compound; case; theory; remark; result
bare Ag(111); ordered monolayer of the thiol C10H5F17S (R-SH → RS* + ½ H2, R = 1H,1H,2H,2H-perfluorodecyl); r2SCAN+rVV10 on rev-vdW-DF2 geometries; "not checked against measurements; without the metal adatoms that real thiolates bind; a small difference, which magnifies errors"; "grafting energy per additional molecule between grafting densities of 2.32 and 2.78 nm⁻² (negative = favourable) -1.9 eV; grafting energy per additional molecule between grafting densities of 2.78 and 3.47 nm⁻² (negative = favourable) -1.7 eV"
bare Ru(0001); ordered monolayer of the carboxylic acid C7H6O2 (R-COOH → RCOO* + ½ H2, R = phenyl); r2SCAN+rVV10 on rev-vdW-DF2 geometries; "not checked against measurements; a small difference, which magnifies errors"; "grafting energy per additional molecule between grafting densities of 3.17 and 3.97 nm⁻² (negative = favourable) -2.5 eV; grafting energy per additional molecule between grafting densities of 3.97 and 4.54 nm⁻² (negative = favourable) -1.7 eV"
bare Pt(111); inhibitor layer of butylphosphonic acid (bound by BuPO3H2 → PC4H10O3* + ½ H2), 1.67 nm² cell; r2SCAN+rVV10; this method missed its lab check on layers' densities and losses; "differential reaction energy per molecule between coverages of 0 and 0.6 nm⁻² -1.19 eV; differential reaction energy per molecule between coverages of 0.6 and 1.2 nm⁻² -1.52 eV; differential reaction energy per molecule between coverages of 1.2 and 1.8 nm⁻² -1.53 eV; differential reaction energy per molecule between coverages of 1.8 and 2.4 nm⁻² -0.76 eV; differential reaction energy per molecule between coverages of 2.4 and 3 nm⁻² -0.84 eV; differential reaction energy per molecule between coverages of 3 and 3.6 nm⁻² -0.56 eV"
amorphous SiO2 with 4.1 OH per nm²; inhibitor layer of methanesulfonic acid (bound by MeSO3H + OH* → CH3SO3* + H2O), 1.45 nm² cell; ωB97M-V//r2SCAN+rVV10; "r2SCAN+rVV10 missed its lab check on layers' densities and losses; one patch of a glass that a learned potential made; the slab has a lower form"; "differential reaction energy per molecule between coverages of 0 and 0.7 nm⁻² -0.50 eV; differential reaction energy per molecule between coverages of 0.7 and 1.4 nm⁻² -0.28 eV; differential reaction energy per molecule between coverages of 1.4 and 2.1 nm⁻² -0.23 eV; differential reaction energy per molecule between coverages of 2.1 and 2.8 nm⁻² -0.11 eV; differential reaction energy per molecule between coverages of 2.8 and 3.4 nm⁻² -0.20 eV; differential reaction energy per molecule between coverages of 3.4 and 4.1 nm⁻² 0.64 eV"
TiN(100) (clean surface); inhibitor layer of 1-hexyne (bound by BuCCH → C6H9* + ½ H2), 1.78 nm² supercell; optB88-vdW//r2SCAN+rVV10; "r2SCAN+rVV10 missed its lab check on layers' densities and losses; its electronic state is in doubt; the full layer is unfavourable at 200 °C and 100 Pa"; "differential reaction energy per molecule between coverages of 5 and 5.6 nm⁻² -0.78 eV; differential reaction energy per molecule between coverages of 5.6 and 6.2 nm⁻² 0.10 eV"
bare Mo(110); inhibitor layer of (dimethylamino)dimethyl(octyl)silane (bound by SiMe2(nOct)(NMe2) → SiC12H28N* + ½ H2), 1.54 nm² cell; rev-vdW-DF2//r2SCAN+rVV10; r2SCAN+rVV10 missed its lab check on layers' densities and losses; "differential reaction energy per molecule between coverages of 0 and 0.7 nm⁻² -2.08 eV; differential reaction energy per molecule between coverages of 0.7 and 1.3 nm⁻² -1.55 eV; differential reaction energy per molecule between coverages of 1.3 and 2 nm⁻² -0.89 eV; differential reaction energy per molecule between coverages of 2 and 2.6 nm⁻² -0.53 eV; differential reaction energy per molecule between coverages of 2.6 and 3.3 nm⁻² 3.68 eV"
bare (001) surface of the monoclinic polymorph of HfO2; ordered monolayer of the carboxylic acid C13H26O2 (R-COOH → RCOO* + H*, R = dodecyl, H* on a surface anion); optB88-vdW on rev-vdW-DF2 geometries; "not checked against measurements; a small difference, which magnifies errors; at one density or more, includes a rearrangement of the surface"; grafting energy per additional molecule between grafting densities of 2.53 and 3.79 nm⁻² (negative = favourable) -3.8 eV
amorphous TiO2 with 4.1 OH per nm²; inhibitor layer of aniline (bound by aniline + OH* → C6H6N* + H2O), 1.46 nm² cell; optB88-vdW//r2SCAN+rVV10; "r2SCAN+rVV10 missed its lab check on layers' densities and losses; one patch of a glass that a learned potential made"; "differential reaction energy per molecule between coverages of 0 and 0.7 nm⁻² -0.09 eV; differential reaction energy per molecule between coverages of 0.7 and 1.4 nm⁻² 0.19 eV; differential reaction energy per molecule between coverages of 1.4 and 2 nm⁻² 0.24 eV"
amorphous Al2O3 surface with an OH density of 7.2 nm⁻²; inhibitor layer of aniline (bound by aniline + OH* → C6H6N* + H2O), 1.11 nm² supercell; optB88-vdW//r2SCAN+rVV10; "r2SCAN+rVV10 missed its lab check on layers' densities and losses; one patch of a glass that a learned potential made; the full layer is unfavourable at 200 °C and 100 Pa; the slab has a lower form"; "differential reaction energy per molecule between coverages of 3.6 and 4.5 nm⁻² 0.44 eV; differential reaction energy per molecule between coverages of 4.5 and 5.4 nm⁻² 1.80 eV"
bare W(110); inhibitor layer of methanethiol (bound by MeSH → CH3S* + ½ H2), 1.48 nm² cell; optB88-vdW//r2SCAN+rVV10; "r2SCAN+rVV10 missed its lab check on layers' densities and losses; its electronic state is in doubt"; "differential reaction energy per molecule between coverages of 0 and 0.7 nm⁻² -2.31 eV; differential reaction energy per molecule between coverages of 0.7 and 1.3 nm⁻² -2.27 eV; differential reaction energy per molecule between coverages of 1.3 and 2 nm⁻² -2.27 eV; differential reaction energy per molecule between coverages of 2 and 2.7 nm⁻² -2.27 eV; differential reaction energy per molecule between coverages of 2.7 and 4 nm⁻² -2.21 eV; differential reaction energy per molecule between coverages of 4 and 4.7 nm⁻² -2.04 eV"
clean Cu(111); ordered monolayer of the thiol C12H26S (R-SH → RS* + ½ H2, R = dodecyl); r2SCAN+rVV10 on rev-vdW-DF2 geometries; "not checked against measurements; without the metal adatoms that real thiolates bind; a small difference, which magnifies errors"; "grafting energy per additional molecule between grafting densities of 3.64 and 4.55 nm⁻² (negative = favourable) -1.8 eV; grafting energy per additional molecule between grafting densities of 4.55 and 5.21 nm⁻² (negative = favourable) -2.7 eV"
Co native oxide surface model: wurtzite CoO(0001), 5.7 OH/nm², all bridging; inhibitor layer of 3-hexyne (bound by hexyne + H* → C6H11*), 1.40 nm² supercell; rev-vdW-DF2//r2SCAN+rVV10; "r2SCAN+rVV10 missed its lab check on layers' densities and losses; this layer may not form; this method nearly closes the oxide's gap"; "differential reaction energy per molecule between coverages of 0 and 0.7 nm⁻² -1.90 eV; differential reaction energy per molecule between coverages of 0.7 and 1.4 nm⁻² -2.02 eV; differential reaction energy per molecule between coverages of 1.4 and 2.1 nm⁻² -1.95 eV; differential reaction energy per molecule between coverages of 2.1 and 2.8 nm⁻² -1.53 eV; differential reaction energy per molecule between coverages of 2.8 and 3.6 nm⁻² -0.93 eV"
a-Si3N4 with an areal density of 4.3 per nm² for NH2 and 4.3 per nm² for NH; inhibitor layer of benzotriazole (bound by benzotriazole + NH2* → C6H4N3* + NH3), 1.16 nm² supercell; HSE06-D3(BJ)//r2SCAN+rVV10; "r2SCAN+rVV10 missed its lab check on layers' densities and losses; one patch of a glass that a learned potential made; the slab has a lower form"; "differential reaction energy per molecule between coverages of 0 and 0.9 nm⁻² -0.56 eV; differential reaction energy per molecule between coverages of 0.9 and 1.7 nm⁻² -0.47 eV; differential reaction energy per molecule between coverages of 1.7 and 2.6 nm⁻² -0.24 eV; differential reaction energy per molecule between coverages of 2.6 and 3.4 nm⁻² -0.10 eV; differential reaction energy per molecule between coverages of 3.4 and 4.3 nm⁻² 0.53 eV"
W native oxide, modeled as a-WO3 with 4.1 OH/nm²; inhibitor layer of pyridine (bound by pyridine + H* → C5H6N*), 1.46 nm² supercell; HSE06-D3(BJ)//r2SCAN+rVV10; "r2SCAN+rVV10 missed its lab check on layers' densities and losses; one patch of a glass that a learned potential made; this layer may not form"; differential reaction energy per molecule between coverages of 0 and 0.7 nm⁻² -1.32 eV
clean Co(0001); ordered monolayer of the phosphonic acid C11H25O4P (R-PO(OH)2 → RPO3H* + ½ H2, R = 11-hydroxyundecyl); r2SCAN+rVV10 on rev-vdW-DF2 geometries; "not checked against measurements; a small difference, which magnifies errors"; "grafting energy per additional molecule between grafting densities of 3.17 and 3.81 nm⁻² (negative = favourable) -3.3 eV; grafting energy per additional molecule between grafting densities of 3.81 and 4.76 nm⁻² (negative = favourable) -2.7 eV"
dimerized Si(100)-(2×1) surface saturated with one H atom per dimer atom; inhibitor layer of ethanol (bound by EtOH → C2H5O* + H*, opening a bond of the surface), 1.18 nm² supercell; r2SCAN+rVV10; "this method missed its lab check on layers' densities and losses; this layer may not form"; "differential reaction energy per molecule between coverages of 0 and 0.8 nm⁻² -0.96 eV; differential reaction energy per molecule between coverages of 0.8 and 1.7 nm⁻² -1.10 eV; differential reaction energy per molecule between coverages of 1.7 and 2.5 nm⁻² -0.52 eV; differential reaction energy per molecule between coverages of 2.5 and 3.4 nm⁻² -0.58 eV"
bare Ta(110); ordered monolayer of the thiol C12H26S (R-SH → RS* + ½ H2, R = dodecyl); rev-vdW-DF2; "not checked against measurements; a small difference, which magnifies errors"; "grafting energy per additional molecule between grafting densities of 3.72 and 4.35 nm⁻² (negative = favourable) -3.4 eV; grafting energy per additional molecule between grafting densities of 4.35 and 5.21 nm⁻² (negative = favourable) -2.8 eV"
bare wurtzite ZnO(10-10); ordered monolayer of the phosphonic acid C12H27O3P (R-PO(OH)2 → RPO3H* + H*, R = dodecyl, H* on a surface anion); r2SCAN+rVV10 on rev-vdW-DF2 geometries; "not checked against measurements; a small difference, which magnifies errors; at one density or more, a proton has passed between the heads, so the equation gives their average form; at one density or more, protons moved, so the layer isn't quite the equation's product"; grafting energy per additional molecule between grafting densities of 2.98 and 3.98 nm⁻² (negative = favourable) -3.3 eV